Computed values

The Si_In–Va_In complex in CuAu-I ordered InGaAs2 (P-4m2) (chemically ordered alloy) was studied in r2SCAN, where its lowest energy found relative to the nearest pair (charge -2, 5.87 Å apart) equals 0.16 eV and its lowest energy found relative to the nearest pair (charge -2, 5.92 Å apart) equals 0.13 eV.

A (130)-oriented surface of SrLaAuTe2S (Cmcm) (outermost layer Au, subsurface S, from the bulk band edges) was studied in r2SCAN+rVV10, where its ionization potential equals 4.47 eV.

Within r2SCAN+rVV10, a self-trapped electron in alpha-titanium nitride iodide (Pmmn) (remark: no self-trapped carrier was found) is found to have a trapping energy of 0.00 eV.

A (001)-oriented surface of AgZn2AlS4 (I-42m) (outermost layer half a plane of Zn, subsurface 2 S, from the bulk band edges) was studied in r2SCAN, where its electron affinity equals 3.49 eV.

Within r2SCAN with HSE06 band edges, Sr vacancy in beta-Sr2SiO4 (P21/c) (site 4e at 0.31 0.16 0.08, in the growth that favours it most) (remark: further charges may be stable) is found to have a formation energy with Fermi level in mid gap of -0.41 eV.

A Sr_i center in CaFe2O4-type strontium yttrium oxide (Δμ at the growth limit of lowest defect ΔH_f) was studied in r2SCAN with HSE06 band edges (remark: further charges may be stable), where its formation energy with Fermi level at valence band top (charge +2) equals -2.31 eV and its formation energy with Fermi level at valence band top (charge 0) equals 7.88 eV.

Within r2SCAN+rVV10, a (11-1)-oriented surface of C14H26Cu2N4O10 (P-1) (outermost layer H (out of HO), subsurface O (out of HO) and H2O, from the bulk band edges) is found to have an electron affinity of 3.76 eV.

Within r2SCAN+rVV10, a (010)-oriented surface of Ba2P7Cl (P2_1/m) (outermost layer half a plane of P, subsurface P, Ba2P3Cl, P, 2 P and P) is found to have a tensile surface stress averaged over directions of -0.1 N/m.

A Ta_Bi center in BiSbTe3 (P2/m) was studied in r2SCAN+rVV10 with HSE06 band edges (remark: further charges may be stable), where its transition level above valence band (+2/+1) equals 0.37 eV, its transition level below conduction band (+2/+1) equals 0.27 eV, its transition level above valence band (+1/0) equals 0.51 eV and its transition level below conduction band (+1/0) equals 0.12 eV.

The C_O–Ti_Zr complex in monoclinic zirconium dioxide (P2_1/c) was studied in r2SCAN (remark: some electrons of C_O–Ti_Zr(-3) may be the host's own), where its transition level above valence band (-2/-3) equals 4.29 eV.

A native vanadium interstitial in brannerite-type zinc metavanadate (C2/m) was studied in DD-RSH-CAM (remark: further charges may be stable), where its transition level above valence band (+2/+1) equals 3.63 eV and its transition level below conduction band (+2/+1) equals 1.24 eV.

A Li_Mg center in calcium titanate-type magnesium aluminum oxide was studied in HSE06 (remark: further charges may be stable), where its transition level above valence band (0/-1) equals 0.71 eV and its transition level below conduction band (0/-1) equals 6.41 eV.

Te on Mg's site in MgTe2O5 (Pbcn) was studied in r2SCAN with HSE06 band edges, where its transition level above valence band (-1/-2) equals 1.78 eV and its transition level below conduction band (-1/-2) equals 1.59 eV.

An Al_Zn center in Sr2ZnP2 (Cmc2_1) was studied in r2SCAN+rVV10 with HSE06 band edges, where its transition level above valence band (+1/0) equals 1.52 eV and its transition level below conduction band (+1/0) equals 0.02 eV.

Within r2SCAN, the (100) surface of LaY4In5 (P4/mmm) (ending in 2 In (out of 5 In) over LaY4) is found to have a work function of 3.77 eV.

Within r2SCAN, Ga2AlN3 (Imm2) is found to have a nearest neighbours (Al–N) of 1.88 Å and a nearest neighbours (Ga–N) of 1.95 Å.

Within HSE06, a Si_Ga center in Ga2GeO5 (Cmcm) is found to have a transition level above valence band (+1/0) of 4.53 eV and a transition level below conduction band (+1/0) of 0.02 eV.

Within r2SCAN, a (10-10)-oriented surface of SmZnSn (P6_3/mmc) (outermost layer 0.5 Sm (out of 2 Sm), subsurface Zn (out of ZnSn), Sn (out of ZnSn), 1.5 Sm (out of 2 Sm) and ZnSn) is found to have a tensile surface stress averaged over directions of 0.7 N/m.

A dilute Mn solute in Ca4Ni3C5 (C2/m) was studied in r2SCAN (remark: it replaces Ni), where its heat of solution at saturation equals 0.43 eV, its change of volume equals 5.4 Å³ per solute atom and its solute moment equals 2.7 μB.

An O_P center in SrCa2P2 (P-3m1) was studied in r2SCAN+rVV10 with HSE06 band edges, where its zero phonon line (hole capture at charge 0) equals 1.81 eV, its relaxation energy (hole capture at charge 0) equals 0.65 eV, its mean phonon energy (hole capture at charge 0) equals 30 meV, its lower bound on the Huang Rhys factor (hole capture at charge 0) equals 21.8, its classical barrier to nonradiative capture (hole capture at charge 0) equals 0.52 eV and its emission peak if radiative (hole capture at charge 0) equals 1.16 eV.

A (201)-oriented surface of orthorhombic antimony triselenide (outermost layer Se, subsurface Sb) was studied in r2SCAN+rVV10, where its surface energy equals 0.28 J/m².

The (20-1) surface of Nd2AuP2O (C2/m) (ending in Nd over P) was studied in r2SCAN, where its tensile surface stress averaged over directions equals 2.1 N/m.

A Se_i center in Zn3BeSe4 (P-43m) (Δμ at the growth limit of lowest defect ΔH_f) was studied in r2SCAN with HSE06 band edges, where its formation energy with Fermi level at valence band top (charge +2) equals 1.76 eV, its formation energy with Fermi level at valence band top (charge +1) equals 2.00 eV, its formation energy with Fermi level at valence band top (charge 0) equals 2.47 eV and its formation energy with Fermi level at valence band top (charge -2) equals 7.46 eV.

A (001)-oriented surface of YAgTe2 (P-42_1m) (outermost layer 2 Te, subsurface Y, from the bulk band edges) was studied in HSE06, where its ionization potential equals 5.14 eV.